First-principles data

the reaction N2O* → NO* + N* on Mo(110) precovered with 10.7 O per nm², 1.12 nm² cell / harmonic transition-state theory on rev-vdW-DF2 (remark: this method missed its lab check on clean surfaces' barriers; the layer rearranges into a higher form than its reference, and a lower one may exist; the layer has a lower arrangement that the search missed; the barrier may be far too high, as the path may not begin at the reactant's lowest pose; the barrier may be far too high, as the top wasn't joined to the reactant; no saddle, as the path falls straight to the products) / log₁₀(k_−1/s⁻¹), reverse step, per site with θ = 1 for each reacting adsorbate, T = 300 °C -13.0
fluorine-assisted abstraction CH3CH2OH* + F* → CH3CH2O* + HF* on Ru(0001) precovered with 11.8 F per nm², slab area 1.02 × 10⁻¹⁴ cm² per cell / harmonic transition-state theory on RPBE//rev-vdW-DF2 (remark: an adsorbed state may be short-lived) / log₁₀(k_−1/s⁻¹), reverse step, per site with θ = 1 for each reacting adsorbate, T = 300 °C 4.9
dissociation of adsorbed CH3CH2OH into CH3CH2O* and H* on Ir(111) bearing 1.9 hexafluoroacetylacetonate per nm², 1.61 nm² cell, hfac: hexafluoroacetylacetonate / harmonic transition-state theory on RPBE//rev-vdW-DF2 / log₁₀(k_−1/s⁻¹), reverse step, per site with θ = 1 for each reacting adsorbate, T = 300 °C 11.0
the reaction Ni(CH3CH(CH2)NC(CH3)NCH(CH3)CH3)(iPr-amd)* → Ni(iPr-amd)* + CH3CH(CH2)NC(CH3)NCH(CH3)CH3* on Ni/Si-terminated NiSi(010) (axes b < a < c), iPr-amd: N,N'-diisopropylacetamidinate / harmonic transition-state theory on optB88-vdW//rev-vdW-DF2 (remark: the same calculation in rev-vdW-DF2 missed its lab check on barriers; no saddle, as the path falls straight to the products) / log₁₀(k_−1/s⁻¹), reverse step, per site with θ = 1 for each reacting adsorbate, T = 300 °C -2.5
reaction Al(C2H5)(Cp)* → Al(Cp)* + C2H5* on Al/Ir-terminated IrAl(110) / harmonic transition-state theory on rev-vdW-DF2 (remark: this method missed its lab check on barriers; the barrier may be far too high, as the top wasn't joined to the reactant; no saddle, as the path falls straight to the products) / log₁₀(k_−1/s⁻¹), reverse step, per site with θ = 1 for each reacting adsorbate, T = 300 °C 4.4
Si3H8* → SiH3SiH2* + SiH3* on Si-terminated Mo3Si(110) with 3.0 CO nm⁻² preadsorbed, slab area 1.35 × 10⁻¹⁴ cm² per cell / harmonic transition-state theory on optB88-vdW//rev-vdW-DF2 (remark: the same calculation in rev-vdW-DF2 missed its lab check on clean surfaces' barriers; an adsorbate has partly split) / log₁₀(k_−1/s⁻¹), reverse step, per site with θ = 1 for each reacting adsorbate, T = 300 °C 2.5
the reaction Si2Cl6* → SiCl2SiCl3* + Cl* on Si-terminated IrSi(011) (axes b < a < c) precovered with 10.2 P per nm², 1.57 nm² cell / harmonic transition-state theory on RPBE//rev-vdW-DF2 (remark: the surface itself rearranges; the layer rearranges into a higher form than its reference, and a lower one may exist; an adsorbed state may be short-lived; the saddle has no imaginary mode on a rigid slab; DFT didn't follow the whole path) / log₁₀(k_−1/s⁻¹), reverse step, per site with θ = 1 for each reacting adsorbate, T = 300 °C 6.5
the reaction Si2H6* → 2 SiH3* on Ru/Si-terminated CsCl-type RuSi(110) precovered with 2.1 tmm per nm², 0.97 nm² cell, tmm: trimethylenemethane / harmonic transition-state theory on rev-vdW-DF2 (remark: this method missed its lab check on clean surfaces' barriers) / log₁₀(k_−1/s⁻¹), reverse step, per site with θ = 1 for each reacting adsorbate, T = 300 °C 1.6 / log10 of the reactive uptake coefficient at 300 °C, excluding site blocking by the layer 0.0
SiH2I2* dissociation into SiHI2* and H* on Si-terminated CoSi2(111) with 6.3 preadsorbed I atoms per nm², slab area 1.12 × 10⁻¹⁴ cm² per cell / harmonic transition-state theory on RPBE//rev-vdW-DF2 (remark: the layer rearranges into a lower form than its reference; the layer has a lower arrangement that the search missed) / log₁₀(k_−1/s⁻¹), reverse step, per site with θ = 1 for each reacting adsorbate, T = 300 °C 7.1
reaction cyclo[C(CHCH2)CHCHCHCH]* → cyclo[C(CCH2)CHCHCHCH]* + H* on Ni-terminated δ-Ni2Si(100) (axes b < a < c) precovered with 15.3 Si per nm², slab area 1.05 × 10⁻¹⁴ cm² per cell / harmonic transition-state theory on RPBE//rev-vdW-DF2 (remark: the surface itself rearranges; the barrier may be too high, as the path starts above the reactants' lowest state) / log₁₀(k_−1/s⁻¹), reverse step, per site with θ = 1 for each reacting adsorbate, T = 300 °C 2.8
elementary step N2H4* + CH3O* → CH3OH* + NH2NH* on Hf/N-terminated HfN(100) / harmonic transition-state theory on RPBE//rev-vdW-DF2 / log₁₀(k_−1/s⁻¹), reverse step, per site with θ = 1 for each reacting adsorbate, T = 300 °C 11.9
CH2(ad) → CH(ad) + H(ad) on Al/Rh-terminated RhAl(110) precovered with Al(CH3) at 5.9 × 10¹⁴ cm⁻², slab area 1.01 × 10⁻¹⁴ cm² per cell / harmonic transition-state theory on optB88-vdW//rev-vdW-DF2 (remark: the same calculation in rev-vdW-DF2 missed its lab check on clean surfaces' barriers; an adsorbed state may be short-lived; the surface itself rearranges; only an estimate, as no saddle converged) / log₁₀(k_−1/s⁻¹), reverse step, per site with θ = 1 for each reacting adsorbate, T = 300 °C 5.5
SiH2I2(a) → SiH2I(a) + I(a) on Si-terminated t-MoSi2(112) predosed to a coverage of 19.4 Mo atoms/nm², slab area 1.24 × 10⁻¹⁴ cm² per cell / harmonic transition-state theory on RPBE//rev-vdW-DF2 (remark: the surface itself rearranges; the layer rearranges into a lower form than its reference; an adsorbed state may be short-lived; the path may rise further; only an estimate, as no saddle converged; may be too fast, as any rise to the separated fragments isn't counted; a reactant or product has no intact minimum; further bonds break past the saddle) / log₁₀(k_−1/s⁻¹), reverse step, per site with θ = 1 for each reacting adsorbate, T = 300 °C -20.2
Al(CH3)2* dissociation to Al(CH3)* and CH3* on Al–Co-terminated CoAl(110) with an adlayer of 14.3 Al atoms nm⁻², slab area 0.91 × 10⁻¹⁴ cm² per cell / harmonic transition-state theory on rev-vdW-DF2 (remark: this method missed its lab check on clean surfaces' barriers; no saddle, as the path falls straight to the products) / log₁₀(k_−1/s⁻¹), reverse step, per site with θ = 1 for each reacting adsorbate, T = 300 °C 2.9
reaction Rh(EtCp)* + O* → Rh(cyclo[C(CHCH3)CHCHCHCH])* + OH* on Rh(100) / harmonic transition-state theory on r2SCAN+rVV10//rev-vdW-DF2 (remark: the same calculation in rev-vdW-DF2 missed its lab check on barriers; an adsorbate's ring lies on the surface, and has nearly left its metal; the barrier may be too low, as DFT didn't follow the whole path) / log₁₀(k_−1/s⁻¹), reverse step, per site with θ = 1 for each reacting adsorbate, T = 300 °C -1.3
dissociation of adsorbed SiCl2I2 into adsorbed SiCl2I and I on the Si/Ti-terminated Ti5Si3(0001) surface / harmonic transition-state theory on rev-vdW-DF2 (remark: this method missed its lab check on barriers; the program warned about an electronic state; it probably has a faster way to split; a reactant or product has no intact minimum) / log₁₀(k_−1/s⁻¹), reverse step, per site with θ = 1 for each reacting adsorbate, T = 300 °C -8.1